Simulation summary

r2SCAN+rVV10 gives an isolated slab with 8 metal-atom layers built from bulk ferroelectric Pca21 Hf0.5Zr0.5O2 in the (101) orientation (polarization along c, alternating Hf/Zr cation planes, biaxially strained by +1.5%, bare surfaces) (remark: not checked against measurements; it may have no barrier to the lower form; only metastable) an E_vac at the face with positive polarisation charge referenced to E_vac at the face with negative polarisation charge of -1.64 eV.

r2SCAN on r2SCAN+rVV10 geometries predicts that an isolated slab with 8 metal-atom layers built from bulk ferroelectric Pca21 HfO2 in the (101) orientation (c-axis polarization, 4 H2O added to each side of the slab, in-plane cell area 36 Å²) (remark: not checked against measurements; it may have no barrier to the lower form; some molecules are loosely bound and turn easily; sensitive to the arrangement of H; only metastable) has an E_vac at the face with positive polarisation charge referenced to E_vac at the face with negative polarisation charge of -2.25 eV.

r2SCAN on r2SCAN+rVV10 geometries predicts that an isolated slab with 6 metal-atom layers built from bulk ferroelectric Pca21 ZrO2 in the (001) orientation (polar axis: c, cell area: 27 Å², NH3 uptake: 1 per face per cell, face labels: as-cut polarization) (remark: not checked against measurements; the film left that phase as it relaxed, and what it became depends on the search; sensitive to the arrangement of H) has an E_vac at the face with positive polarisation charge referenced to E_vac at the face with negative polarisation charge of 0.00 eV.